We ran r²SCAN on HSE06 geometries on the Fe_i-H_i associate in diamond cubic elemental silicon (charge 0, spin 3/2, about Cs symmetry, nucleus: Si with 4 Si at 2.34 to 2.42 Å and 1 Fe at 2.49 Å, 2.49 Å from the atom with the most spin) (remark: the isotropic part lacks core polarization) and found that its isotropic ²⁹Si hyperfine coupling a is 2.66 MHz and its axial ²⁹Si hyperfine coupling b (A∥ = a + 2b) is 1.34 MHz.